## CoIrPt₂Cu₂ [C2/m, #12], periodic 1/1 multilayer
PBEsol results
density of electronic states g(E) within roughly 0.4 eV on either side of the Fermi level: 1.032 states/eV per atom
spin polarisation of the electronic states near the Fermi level: -39.57 %
largest local magnetic moment (spin contribution): 1.844 μB

## Sc₂Co₃Ir₃B₄ [P6/mmm, #191], periodic 2/2 multilayer
mBEEF results
density of electronic states g(E) within roughly 0.4 eV on either side of the Fermi level: 0.401 states/eV per atom

## white tin (elemental tin)
HSE06 results
density of electronic states g(E) within roughly 0.4 eV on either side of the Fermi level: 0.414 states/eV per atom

## Ta2Pd5Ir5 [P2/m], 1 + 1 superlattice
HISS results
density of electronic states g(E) within roughly 0.4 eV on either side of the Fermi level: 0.461 states/eV per atom

## orthorhombic palladium monogermanide
v2-sregTM results
density of electronic states g(E) within roughly 0.4 eV on either side of the Fermi level: 0.276 states/eV per atom

## Ti₂FeIr [Fm-3m, #225]
WC results
density of electronic states g(E) within roughly 0.4 eV on either side of the Fermi level: 0.688 states/eV per atom
spin polarisation of the electronic states near the Fermi level: 43.97 %
largest local magnetic moment (spin contribution): 1.133 μB
E_MCA (positive: easy axis, negative: easy plane): 0.000 meV atom⁻¹
Ku: 0.000 MJ/m³
mL (most magnetic element): 0.011 μB

## W₄RuRhAg₂ [P4/mmm, #123], periodic 1/1 multilayer
HSE06 results
density of electronic states g(E) within roughly 0.4 eV on either side of the Fermi level: 0.516 states/eV per atom

## HfTiO [P2/c, #13], periodic 2/2 multilayer
r2SCAN results
density of electronic states g(E) within roughly 0.4 eV on either side of the Fermi level: 0.311 states/eV per atom

## YScAu₂Cd₂ [P4/mmm, #123], periodic 1/1 multilayer
WC results
density of electronic states g(E) within roughly 0.4 eV on either side of the Fermi level: 0.471 states/eV per atom

## YGaGe [P2/c, #13], periodic 2/2 multilayer
r2SCAN results
density of electronic states g(E) within roughly 0.4 eV on either side of the Fermi level: 0.345 states/eV per atom

## Hf2Ti3Rh [R-3m]
PBEsol results
density of electronic states g(E) within roughly 0.4 eV on either side of the Fermi level: 1.211 states/eV per atom

## Ti2Mo2S5Se3 [Cm]
GAM results
density of electronic states g(E) within roughly 0.4 eV on either side of the Fermi level: 0.600 states/eV per atom

## CoNiAu2Cu2In2 [P-4m2], 1 + 1 superlattice
mBEEF results
remark: not the ground state
density of electronic states g(E) within roughly 0.4 eV on either side of the Fermi level: 0.376 states/eV per atom
spin polarisation of the electronic states near the Fermi level: -5.03 %
largest local magnetic moment (spin contribution): 1.858 μB

## VMoGe₄ [Cmme, #67], periodic 2/2 multilayer
LDA results
density of electronic states g(E) within roughly 0.4 eV on either side of the Fermi level: 0.366 states/eV per atom

## Sr₂Fe₂BiAsN [Cm, #8], periodic 1/1 multilayer
r2SCAN results
remark: not the ground state; doubtful
density of electronic states g(E) within roughly 0.4 eV on either side of the Fermi level: 0.683 states/eV per atom
shear modulus (VRH average): 33.20 GPa
VRH-averaged elastic modulus E: 84.26 GPa
max. Γ phonon freq. (computed cell): 841.3 cm⁻¹
isotropic Poisson ratio (VRH): 0.269
longitudinal wave velocity of the polycrystalline aggregate: 3.930 km s⁻¹

## MgNd₂CoCd [P4/mmm, #123]
PBEsol results
density of electronic states g(E) within roughly 0.4 eV on either side of the Fermi level: 2.773 states/eV per atom
spin polarisation of the electronic states near the Fermi level: 75.86 %
largest local magnetic moment (spin contribution): 3.122 μB

## K₂NbCl₂Br₄ [C2/m, #12]
MVS results
density of electronic states g(E) within roughly 0.4 eV on either side of the Fermi level: 0.794 states/eV per atom

## CdGeP2 [R3m]
AM05 results
density of electronic states g(E) within roughly 0.4 eV on either side of the Fermi level: 0.253 states/eV per atom

## ScCoBC [Pmm2], 2 + 2 superlattice
r2SCAN results
density of electronic states g(E) within roughly 0.4 eV on either side of the Fermi level: 0.525 states/eV per atom

## VCrN [P-31m, #162], periodic 2/2 multilayer
r2SCAN+rVV10 results
density of electronic states g(E) within roughly 0.4 eV on either side of the Fermi level: 0.868 states/eV per atom

## TaNi [Pmma]
r2SCAN+rVV10 results
density of electronic states g(E) within roughly 0.4 eV on either side of the Fermi level: 0.909 states/eV per atom

## WFePt₂ [P4/mmm, #123]
LDA results
density of electronic states g(E) within roughly 0.4 eV on either side of the Fermi level: 0.722 states/eV per atom
spin polarisation of the electronic states near the Fermi level: -28.97 %
shear modulus (VRH average): 149.4 GPa
VRH-averaged elastic modulus E: 381.8 GPa
C11: 571.4 GPa
C12: 94.82 GPa

## CoNiGa₂ [P4/mmm, #123], periodic 2/2 multilayer
mBEEF results
density of electronic states g(E) within roughly 0.4 eV on either side of the Fermi level: 0.486 states/eV per atom

## CrFeIr₂ [Pmm2, #25], periodic 1/1 multilayer
optB88-vdW results
density of electronic states g(E) within roughly 0.4 eV on either side of the Fermi level: 0.967 states/eV per atom

## V₂Co₃Rh₃ [R-3m, #166], periodic 1/1 multilayer
r2SCAN results
density of electronic states g(E) within roughly 0.4 eV on either side of the Fermi level: 0.797 states/eV per atom

## Ba₂NiPtRu₂Ge₄ [P-4m2, #115], periodic 2/2 multilayer
r2SCAN results
density of electronic states g(E) within roughly 0.4 eV on either side of the Fermi level: 0.357 states/eV per atom

## Sc₂Hf₄AsP [C2/m, #12], periodic 2/2 multilayer
PBEsol results
density of electronic states g(E) within roughly 0.4 eV on either side of the Fermi level: 0.801 states/eV per atom

## HfZrNi2Si2Ge2 [Pm], 2 + 2 superlattice
r2SCAN results
density of electronic states g(E) within roughly 0.4 eV on either side of the Fermi level: 0.589 states/eV per atom

## Mo₂SiGe₃ [Amm2, #38]
r2SCAN results
density of electronic states g(E) within roughly 0.4 eV on either side of the Fermi level: 0.168 states/eV per atom
shear modulus (VRH average): 161.5 GPa
VRH-averaged elastic modulus E: 375.6 GPa
isotropic Poisson ratio (VRH): 0.163
longitudinal wave velocity of the polycrystalline aggregate: 6.956 km s⁻¹
aggregate shear-wave velocity VS: 4.413 km s⁻¹

## CaLaTeSe [P4mm], 2 + 2 superlattice
HSE06 results
density of electronic states g(E) within roughly 0.4 eV on either side of the Fermi level: 0.301 states/eV per atom

## YbPtPb₂ [P4/mmm, #123]
LDA results
density of electronic states g(E) within roughly 0.4 eV on either side of the Fermi level: 2.397 states/eV per atom

## ScAuCd [P4/mmm]
WC results
density of electronic states g(E) within roughly 0.4 eV on either side of the Fermi level: 0.550 states/eV per atom